Simulation summary

baddeleyite-type HfO2, Y_Hf–Ca_Hf pair by r2SCAN meta-GGA → metastable transition level above valence band (-2/-3) 0.55 eV
monoclinic ZrO2 (space group P21/c), C on O's site next to interstitial H by HSE06 hybrid DFT → metastable transition level above valence band (+4/+3) 1.80 eV, metastable transition level below conduction band (+4/+3) 3.41 eV, metastable transition level above valence band (+3/+2) 2.86 eV, metastable transition level below conduction band (+3/+2) 2.35 eV, metastable transition level above valence band (+2/+1) 2.56 eV, metastable transition level below conduction band (+2/+1) 2.65 eV